FeSc4Al3O12 (space group P-6m2) by r2SCAN+U, by a search for non-collinear orders => net moment μ_net with unconstrained spin directions 0.00 μB per formula unit
MnI2 (space group P-3m1) by r2SCAN+U+rVV10, by a search for non-collinear orders => net moment μ_net with unconstrained spin directions 0.00 μB per formula unit
LiMnOF (space group P3m1) by r2SCAN+U, by a search for non-collinear orders => net moment μ_net with unconstrained spin directions 0.00 μB per formula unit
Fe2MnGa (space group P4/mmm) by r2SCAN, by a search for non-collinear orders => net moment μ_net with unconstrained spin directions 6.10 μB per formula unit
SrMnO2 (space group P63mc) by r2SCAN, by a search for non-collinear orders => net moment μ_net with unconstrained spin directions 0.00 μB per formula unit
D019 Mn3Ga by LDA, by a search for non-collinear orders => net moment μ_net with unconstrained spin directions 0.00 μB per formula unit
KFeS2 (space group C2/c) by r2SCAN, by a search for non-collinear orders => net moment μ_net with unconstrained spin directions 0.00 μB per formula unit
CuMnF4 (space group Pc) by r2SCAN+U, by a search for non-collinear orders => net moment μ_net with unconstrained spin directions 4.00 μB per formula unit